Calculated properties

With r²SCAN on r²SCAN+rVV10 geometries, we obtain for a surface Ti atom (bonded to 6 O; 1.5 Å below the adsorbate-free surface's top heavy atom; Ti-O 1.81 to 2.16 Å) beside intact adsorbed ZrCl4 on hydroxylated (001) face of anatase-phase TiO$_{2}$ bearing 4.7 terminal OH groups per square nanometer (surface coverage 0.78 nm⁻²) (remark: the real surface's full reconstruction is left out) a Bader charge of Ti (ground state) of 2.33 e.